Simulation summary

* gallium adatom on tantalum (110): r2SCAN+rVV10 distance to the nearest Ta atom (at its lowest site) 2.58 Å, height above the clean surface's outermost atom (at its lowest site) 1.80 Å, Bader charge (at its lowest site) -0.43 e, magnitude of its Hirshfeld spin moment (at its lowest site) 0.00 μB